Simulation summary

* In₅BP₃Sb₃ (P3m1): WC (remark: doubtful: it includes the strain energy of another functional's geometry) formation enthalpy 0.05 eV atom⁻¹
* YCa₃Te₄ (Cmmm): rMS-RPBEl formation enthalpy -1.58 eV atom⁻¹
* AuZr₄AsO₂ (P-6m2): PBEsol formation enthalpy -1.64 eV atom⁻¹
* Ti3Co5Al4 (Pmm2): BEEF-vdW (remark: doubtful: it includes the strain energy of another functional's geometry) formation enthalpy -0.40 eV atom⁻¹
* Ta₃ZrC₄ (C2/m): r2SCAN formation enthalpy -0.84 eV atom⁻¹
* ordered Mg₄Ag₃Al₀.₅In₀.₅ (I4/mmm): TM (remark: doubtful: it includes the strain energy of another functional's geometry) formation enthalpy -0.12 eV atom⁻¹
* Ga₅Pd₄Co (P4/mmm): PBEsol formation enthalpy -0.53 eV atom⁻¹
* Cu₃CaSiGe₃O₁₂ (R-3): HSE06 formation enthalpy -1.69 eV atom⁻¹